First-principles data

Task: estimate the r²SCAN with HSE06 band edges result for lithium-site magnesium (Mg_Li) in Li2NbO6Ta (space group No. 146) (Wyckoff 3a (0, 0, 0.5), at the chemical potential limit that most favors the defect) (remark: further charges may be stable).
Answer: formation energy with the Fermi level at midgap -1.34 eV

Task: estimate the r²SCAN+rVV10 with HSE06 band edges result for interstitial indium (In_i) in 2H-AsIn (remark: further charges may be stable).
Answer: donor level (0/1+) above Ev 0.46 eV and donor level (0/1+) below Ec 0.00 eV

Q: What does r²SCAN give for a (001) slab of BaNi2P2 (space group No. 139) (terminated by a half-occupied layer of Ba, with P beneath)?
A: The specific surface energy is 0.78 J/m².

Task: estimate the r²SCAN+rVV10 result for a (10-10) slab of Cd2Sb2Yb (space group No. 164) (terminated by Cd (out of CdSb), with Sb (out of CdSb) and Yb beneath).
Answer: specific surface energy 0.87 J/m²

Q: What does r²SCAN give for the O–P antisite pair in NdO4P (space group No. 14) (charge: 0)?
A: The formation energy of a close antisite pair is 17.03 eV.

Task: estimate the r²SCAN+rVV10 result for SeSnTe (space group No. 12).
Answer: V/N 29.6 A^3/atom

Q: What does HSE give for a hydrogen interstitial (H_i) in AlInSb2 (space group No. 160)?
A: The transition level (1-/1+) above Ev is 0.48 eV and the transition level (1-/1+) below Ec is 0.68 eV.

Task: estimate the r²SCAN with HSE06 band edges result for Al on Mg's site in Ag2MgSnS4 (space group P-42m) (in the growth that favours it most) (remark: further charges may be stable).
Answer: formation energy with the Fermi level at midgap 0.36 eV

Q: What does r²SCAN+rVV10 give for a hole trapped by its own lattice distortion in LaSbSrTe (space group No. 160) (remark: no self-trapped carrier was found)?
A: The trapping energy is 0.00 eV.

Task: estimate the r²SCAN with HSE06 band edges result for interstitial strontium (Sr_i) in Bi2O7Sr2 (space group No. 74) (remark: further charges may be stable).
Answer: double donor level (1+/2+) above Ev 1.62 eV, double donor level (1+/2+) below Ec 0.05 eV and donor level (0/1+) below Ec 0.01 eV

Q: What does r²SCAN give for zinc dissolved at low concentration in alpha-CW (remark: it replaces W)?
A: The enthalpy of dissolution per solute atom at saturation is 4.39 eV and the volume change is 0.3 Å³ per solute atom.

Q: What does r²SCAN give for a (10-10) slab of AlPd2Y (space group No. 194) (terminated by a half-occupied layer of Al, with YPd2 beneath)?
A: The scalar surface stress ½ Tr f (positive if tensile) is 0.8 N/m.

Task: estimate the r²SCAN result for the (011) surface of Y2Ru2In (space group Immm) (ending in half a plane of In over YRu).
Answer: scalar surface stress ½ Tr f (positive if tensile) 1.2 N/m

Q: What does r²SCAN give for a (001) slab of Nb4NiP (space group No. 124) (terminated by a half-occupied layer of NiP, with 4 Nb beneath)?
A: The specific surface energy is 2.45 J/m².

Task: estimate the r²SCAN result for a (010) slab of Ca3P14Si8 (space group No. 14) (terminated by 3 P, with 3 Si beneath, from the bulk band edges).
Answer: E_vac − E_VBM 5.22 eV

Task: estimate the r²SCAN with HSE06 band edges result for a tin monovacancy (V_Sn) in chalcopyrite N2SnZn (space group No. 122) (atomic chemical potentials pinned by the products of host decomposition) (remark: further charges may be stable).
Answer: energy of formation for net charge +2 with the electron chemical potential at the VBM 3.21 eV and energy of formation for net charge +1 with the electron chemical potential at the VBM 4.35 eV